Be5Cl6F4 (space group I-4)
functional: r2SCAN meta-GGA
cell volume per atom: 23.3 Å³/atom

LiC2O4(BF4) (space group Cm, monoclinic)
functional: r2SCAN meta-GGA
cell volume per atom: 12.6 Å³/atom

Mn12F23 (manganese fluoride) (space group Pmm2, orthorhombic)
functional: r2SCAN+U+rVV10
cell volume per atom: 13.2 Å³/atom

Sr3Cr2W2O12 (strontium chromium tungsten oxide) (space group R-3m, rhombohedral)
functional: r2SCAN meta-GGA
cell volume per atom: 12.3 Å³/atom